Calculated properties

According to DFT-HSE06, Ba$_{2}$IrH$_{5}$ (I4mm, no. 107) has a theoretical E$_{g}$ of 0.80 eV.
At the r2SCAN+rVV10 level, VMoO2F4 (I4/m) shows a volume of 13.6 Å³ per atom.